Simulation summary

β-Si3N4, point defect Ga_Si, charge 0, spin 1/2, about Cs symmetry, nucleus: N with 3 Si at 1.74 to 1.76 Å, 2.82 Å from the atom with the most spin, mean of 2 alike
functional: PBEsol on HSE06 geometries
isotropic ¹⁴N hfcc: 4.35 MHz
nitrogen-14 anisotropic hyperfine parameter (A∥ − a)/2: 5.27 MHz
C_Q(¹⁴N): -1.32 MHz
atomic spin population (Voronoi partitioning): 0.101 electrons

Si2N2O (space group Cmc21), V_O–V_O pair, charge -1, spin 1/2, about Cs symmetry, nucleus: N with 3 Si at 1.72 to 1.76 Å, 1.76 Å from the atom with the most spin, mean of 2 alike
functional: PBEsol on HSE06 geometries
isotropic ¹⁴N hfcc: 13.7 MHz
nitrogen-14 anisotropic hyperfine parameter (A∥ − a)/2: 0.84 MHz
C_Q(¹⁴N): -2.02 MHz
atomic spin population (Voronoi partitioning): 0.028 electrons

GaN, B_Ga–N_i pair, charge +2, spin 1/2, about Cs symmetry, nucleus: N with 1 N at 1.39 Å and 2 Ga at 2.00 to 2.01 Å, 1.39 Å from the atom with the most spin, mean of 2 alike
functional: r2SCAN on HSE06 geometries
remark: in a test radical the isotropic part was over 25% off the all-electron value
isotropic ¹⁴N hfcc: 7.23 MHz
nitrogen-14 anisotropic hyperfine parameter (A∥ − a)/2: 6.88 MHz